Calculated properties

DFT-PBEsol gives a neutral germanium vacancy defect (site 1 of 2) in HfSnGe2O8 (C2, No. 5) (24 atoms per supercell) (remark: doubtful: it relaxed to a cell whose proportions differ from the given one's by over 8%) a M_tot per cell of 3.999 Bohr magnetons and a highest spin moment of any atom of 0.557 Bohr magnetons.
DFT-PBEsol gives MgZr2O5 (Cmcm) a min. optical phonon freq. at Γ (imag. as negative) of 82.09 cm-1.